[PBEsol] SrSiAs2, (110)-oriented slab, about 10 Å thick (on the ordered crystal's own axes), with Sb for the outermost As: IP = 4.47 eV
[HLE16] orthorhombic CdHg4Te5 in Imm2, (010) slab, 11.5 Å film: IP = 6.45 eV
[vdW-DF-cx] scheelite-type ScVO4 in I41/a, (001) surface, 13.2 Å film: IP = 7.88 eV
[r²SCAN+D3(BJ)-ATM] SrInN in P4/nmm, (100) surface, 5.8 Å film: IP = 3.54 eV
[r2SCAN] tetragonal Zn2SnSiAs4 in I-42m, (100) slab, 14.2 Å film: IP = 5.25 eV
[BEEF-vdW] trigonal AcCuTeO6 in P312, (11-20) slab, 10.4 Å film: IP = 6.57 eV
[rev-vdW-DF2] Rb2ZrCl4Br2 in C2/m, (010) surface, 14.5 Å film: IP = 7.08 eV
[LDA] monoclinic Bi2InS4Cl in C2/m, (010) slab, 3.9 Å film: IP = 6.41 eV
[PBEsol] rhombohedral AlBN2 in R3m, (11-20) slab, 5.7 Å film: IP = 5.34 eV
[r2SCAN] rhombohedral B4PAsSb2 in R3m, (11-20) slab, 8.7 Å film: IP = 5.09 eV
[HSE06] hexagonal Na6AsBi in P-6m2, (11-20) slab, 10.5 Å film: IP = 3.55 eV
[r²SCAN+D3(BJ)] orthorhombic TaO2I in Cmcm, 2D sheet, 1 layer: IP = 5.79 eV
[r2SCAN] Mg2Zn3S4Te in R3m, (11-20) surface, 3.9 Å film: IP = 6.20 eV
[PBEsol] monoclinic ScSbO4 in P2_1/c, (001) slab, 10.5 Å film: IP = 6.87 eV
[HSE06] orthorhombic yttrium orthotantalate (YTaO4) in Pmn2_1, (100) slab, 7.1 Å film: IP = 6.75 eV
[r2SCAN] ZrTaN3 in Pnma, (100) surface, 11.4 Å film: IP = 5.67 eV